a-InGaZnO4 (cooling rate 3 K/ps), In atom (with a share of the trapped electrons; neighbours O at 2.17, 2.25, 2.26, 2.26 and 2.63 Å; nearest metal Ga at 2.62 Å; 1.76 Å from the defect) at an O vacancy (charge 0; the missing O was bonded to 2 In and 1 Ga; nearest metals Ga at 1.5 Å, In at 1.8 Å, In at 2.4 Å, Zn at 3.2 Å and Zn at 3.2 Å) by r2SCAN ΔSCF (remark: not checked against measurements; a learned potential made the glass) => In 3d core-level binding energy shift relative to the In average in the defect-free film -0.02 eV